Q: What does r2SCAN meta-GGA give for tetragonal Ba2LuWO6 (barium lutetium tungsten oxide) (P4/mmm, no. 123) (+1% [100] uniaxial strain)?
A: The cell parameter along the c axis is 8.261 angstrom, the ρ is 8.213 g/cc, the mean nearest-neighbor separation is 2.195 angstrom, the shortest center-to-vertex distance in the Ba coordination polyhedron is 2.892 angstrom, the distance from Ba to its farthest first-shell neighbor is 3.017 angstrom and the mean transverse strain ε_trans is -0.228 %.

Q: What does DFT (PBEsol) give for Mg3Cd2HgSe6 (P3m1)?
A: The Debye temperature Θ_D from the average sound velocity is 189.9 K.